Computed values

SevenNet-0+D3(BJ) (machine-learned potential) predicts that Sb2PTe3 in Cm (+0.5% uniaxial strain along [001]) (remark: doubtful: the cells may differ in a second way, such as a distortion that only some of them made, so their differences needn't come from the stated change) has an axial stress under uniaxial loading (tensile positive) of -0.206 GPa.
GGA-PBEsol gives intermetallic Ir₃Co in I4/mmm, no. 139 (under uniaxial strain of +1% in the [001] direction) an axial stress under uniaxial loading (tensile positive) of 4.201 GPa.
r²SCAN predicts that intermetallic Sc₂Cu₂Ga in P4/mbm, no. 127 (under uniaxial strain of +2.4% in the [110] direction, other dimensions fixed) has an axial stress under uniaxial loading (tensile positive) of 3.490 GPa.
r²SCAN gives In4AlN4As in R3m (+2.4% uniaxial strain along [0001]) an axial stress under uniaxial loading (tensile positive) of 4.661 GPa.
PBEsol+D3 gives I₃OP in Pmn2₁, no. 31 (under uniaxial strain of +1.5% in the [001] direction, other dimensions fixed) (remark: doubtful: it relaxed to a cell whose proportions differ from the given one's by over 8%) an axial stress under uniaxial loading (tensile positive) of 0.177 GPa.
SCAN+rVV10 predicts that HfTe5 in Cmcm (-4.5% uniaxial strain along [100], other dimensions held) has an axial stress under uniaxial loading (tensile positive) of -3.884 GPa.
r²SCAN predicts that molybdenum manganese iridium germanide (MoMnIrGe) in F4̄3m, no. 216 (under uniaxial strain of -1% in the [001] direction) (remark: doubtful) has an axial stress under uniaxial loading (tensile positive) of -2.161 GPa.
GGA-PBEsol gives scandium gallium fluoride (Sc₂GaF₉) in P3̄m1, no. 164 (under uniaxial strain of -3.6% in the [0001] direction, other dimensions fixed) an axial stress under uniaxial loading (tensile positive) of -5.003 GPa.
rVV10 gives C₄H₆AuF₆N₂P in Pa3̄, no. 205 (under uniaxial strain of +2% in the [110] direction, other dimensions fixed) an axial stress under uniaxial loading (tensile positive) of 0.439 GPa.
CHGNet 0.3.0+D3(BJ) (machine-learned potential) predicts that Br₂IRb in R3̄m, no. 166 (under uniaxial strain of +1.2% in the [0001] direction) has an axial stress under uniaxial loading (tensile positive) of 0.044 GPa.
r²SCAN predicts that VCo in Pm-3m (+1.5% uniaxial strain along [111]) has an axial stress under uniaxial loading (tensile positive) of 4.304 GPa.
r²SCAN gives strontium ruthenium iron oxide (Sr₂RuFeO₆) in C2/m, no. 12 (under uniaxial strain of -1% in the [100] direction) an axial stress under uniaxial loading (tensile positive) of -2.439 GPa.
AM05 predicts that Zr3InN in Pm-3m (-3% uniaxial strain along [001]) has an axial stress under uniaxial loading (tensile positive) of -2.747 GPa.
r2SCAN+D3(BJ) gives C₇H₆ClNO₄S in P1̄, no. 2 (under uniaxial strain of -1.5% in the [001] direction, other dimensions fixed) an axial stress under uniaxial loading (tensile positive) of -0.265 GPa.
GGA-PBEsol gives GeMn₂Se₄ in I4̄2m, no. 121 (under uniaxial strain of -1.6% in the [001] direction) an axial stress under uniaxial loading (tensile positive) of -0.319 GPa.
GGA-PBEsol gives La3TiSb5 in P63/mcm (-2% uniaxial strain along [11-20]) an axial stress under uniaxial loading (tensile positive) of -2.014 GPa.
r²SCAN gives ordered SbTeSe₀.₇₅S₀.₂₅ in P1, no. 1 (under uniaxial strain of -3% in the [010] direction) an axial stress under uniaxial loading (tensile positive) of -0.912 GPa.
LDA gives F₄O₂Rb₂Te in I4/m, no. 87 (under uniaxial strain of -2.25% in the [100] direction) an axial stress under uniaxial loading (tensile positive) of -0.556 GPa.
SevenNet-l3i5+D3(BJ) (machine-learned potential) predicts that Ac₂HfN₂S₂ in I4/mmm, no. 139 (under uniaxial strain of +3% in the [001] direction) has an axial stress under uniaxial loading (tensile positive) of 6.154 GPa.
GGA-PBEsol predicts that magnesium tin arsenide (MgSn₂As₂) in Cmc2₁, no. 36 (under uniaxial strain of -1% in the [100] direction) has an axial stress under uniaxial loading (tensile positive) of -0.564 GPa.
rev-vdW-DF2 gives 1T-VTe2 in P-3m1 (-0.5% uniaxial strain along [0001]) an axial stress under uniaxial loading (tensile positive) of -0.126 GPa.
HSE predicts that Co2Ru4Ni6Cu3 in C2/m (-0.75% uniaxial strain along [010]) (remark: doubtful) has an axial stress under uniaxial loading (tensile positive) of -1.574 GPa.
r²SCAN gives manganese rhodium cobalt germanide (MnRhCoGe) in F4̄3m, no. 216 (under uniaxial strain of +2% in the [111] direction) an axial stress under uniaxial loading (tensile positive) of 4.945 GPa.
EAM (force field) gives intermetallic Ag₂Cu₄Pt in Imm2, no. 44 (under uniaxial strain of +3.6% in the [100] direction, other dimensions fixed) an axial stress under uniaxial loading (tensile positive) of 5.750 GPa.
r2SCAN+D3(BJ)-ATM predicts that Pd2AlSn in P21/c (-2.4% uniaxial strain along [001], other dimensions held) has an axial stress under uniaxial loading (tensile positive) of -5.035 GPa.
GGA-PBEsol gives potassium lithium zinc oxide (KLiZnO₂) in C2/m, no. 12 (under uniaxial strain of +2.4% in the [001] direction) an axial stress under uniaxial loading (tensile positive) of 2.444 GPa.
HISS predicts that L12 FePd3 in Pm-3m (-0.8% uniaxial strain along [110]) has an axial stress under uniaxial loading (tensile positive) of -1.180 GPa.
r²SCAN predicts that calcium rhodium germanide (CaRh₃Ge₂) in P6/mmm, no. 191 (under uniaxial strain of -3% in the [0001] direction) has an axial stress under uniaxial loading (tensile positive) of -7.225 GPa.